Compound; System; Functional; Remark; A_iso(⁶⁹Ga) [MHz]; Axial hyperfine coupling constant b of ⁶⁹Ga (with A∥ = a + 2b) [MHz]
alpha-gallium nitride; Sc_{Ga}–V_{Ga}, charge -2, spin 1/2, about C1 symmetry, nucleus: Ga with 4 N at 1.92 to 1.96 Å, 1.92 Å from the atom with the most spin, the lower in isotropic coupling's size of 2 such; HSE06; the isotropic part lacks core polarization; -102; 1.07